Calculated properties

Crystal & Space group & Case & Functional & Remark & Result \\
\hline
monoclinic HfO2 & P21/c & Tc on Hf's site, net spin 2 μB at charge -1 and 1 μB at charge -2 & DFT-r2SCAN & such values missed their lab check & reorganization energy in charge state -1, from the optimized geometry of charge state -2 0.78 eV; Huang–Rhys factor S for relaxation in charge state -1 from the geometry of charge state -2 17; effective harmonic phonon energy of the q = -1 potential energy curve in the -1/-2 configuration coordinate diagram 38 meV; reorganization energy in charge state -2, from the optimized geometry of charge state -1 0.69 eV; Huang–Rhys factor S for relaxation in charge state -2 from the geometry of charge state -1 15; effective harmonic phonon energy of the q = -2 potential energy curve in the -1/-2 configuration coordinate diagram 34 meV \\
wurtzite GaN & P63mc & Nb on Ga's site, net spin 1 μB at charge +1 and 2 μB at charge 0 & DFT-r2SCAN & one charge would lose its carrier to a band; from an extrapolated curve; such values missed their lab check & reorganization energy in charge state 0, from the optimized geometry of charge state +1 0.50 eV; Huang–Rhys factor S for relaxation in charge state 0 from the geometry of charge state +1 9.4 \\
4H-SiC & - & $\mathrm{Cd_{Si}}$ center, on the hexagonal site of Si, net spin 2 μB at charge 0 and 1 μB at charge -1 & DD-r2SCAN & such values missed their lab check & reorganization energy in charge state 0, from the optimized geometry of charge state -1 0.29 eV; Huang–Rhys factor S for relaxation in charge state 0 from the geometry of charge state -1 5.4; effective harmonic phonon energy of the q = 0 potential energy curve in the 0/-1 configuration coordinate diagram 44 meV; reorganization energy in charge state -1, from the optimized geometry of charge state 0 0.34 eV; Huang–Rhys factor S for relaxation in charge state -1 from the geometry of charge state 0 5.5; effective harmonic phonon energy of the q = -1 potential energy curve in the 0/-1 configuration coordinate diagram 54 meV \\
beta-Si$_3$N$_4$ & - & $\mathrm{C_{i}}$ center, net spin 1 μB at charge +1 and 2 μB at charge 0, in a metastable form at charge +1 & DD-r2SCAN & such values missed their lab check & reorganization energy in charge state 0, from the optimized geometry of charge state +1 2.83 eV \\
quartz (SiO$_2$) & P3$_2$21 & $\mathrm{As_{Si}}$–$\mathrm{V_{O}}$ complex, net spin 0 μB at charge +1 and 1 μB at charge 0, in a metastable form at charge 0 & DFT-HSE06 & such values missed their lab check & reorganization energy in charge state +1, from the optimized geometry of charge state 0 2.93 eV \\
Si-I & - & $\mathrm{Au_{i}}$ center, net spin 1 μB at charge 0 and 0 μB at charge -1, in a metastable form at charge -1 & HISS & one charge is never the lowest (negative U); such values missed their lab check & reorganization energy in charge state 0, from the optimized geometry of charge state -1 0.01 eV; Huang–Rhys factor S for relaxation in charge state 0 from the geometry of charge state -1 0.22; effective harmonic phonon energy of the q = 0 potential energy curve in the 0/-1 configuration coordinate diagram 36 meV; reorganization energy in charge state -1, from the optimized geometry of charge state 0 0.01 eV; Huang–Rhys factor S for relaxation in charge state -1 from the geometry of charge state 0 0.22; effective harmonic phonon energy of the q = -1 potential energy curve in the 0/-1 configuration coordinate diagram 35 meV \\
monoclinic ZrO$_2$ & P2$_1$/c & $\mathrm{Hg_{Zr}}$ center, net spin 1 μB at charge +1 and 0 μB at charge 0, in a metastable form at charge +1 & DD-r2SCAN & such values missed their lab check & reorganization energy in charge state +1, from the optimized geometry of charge state 0 0.89 eV; Huang–Rhys factor S for relaxation in charge state +1 from the geometry of charge state 0 24; effective harmonic phonon energy of the q = +1 potential energy curve in the +1/0 configuration coordinate diagram 30 meV; reorganization energy in charge state 0, from the optimized geometry of charge state +1 1.02 eV; Huang–Rhys factor S for relaxation in charge state 0 from the geometry of charge state +1 28; effective harmonic phonon energy of the q = 0 potential energy curve in the +1/0 configuration coordinate diagram 30 meV \\
InGaZnO$_4$ & P2/m & $\mathrm{Sn_{Ga}}$–$\mathrm{V_{O}}$ complex, with its cations ordered, on the O site with 1 Ga + 3 In neighbours at a mean 2.15 Å, net spin 0 μB at charge +3 and 1 μB at charge +2, in a metastable form at charge +2 & DFT-r2SCAN & one charge is never the lowest (negative U); the pair isn't bound at some charges; from an extrapolated curve; such values missed their lab check & reorganization energy in charge state +2, from the optimized geometry of charge state +3 1.12 eV \\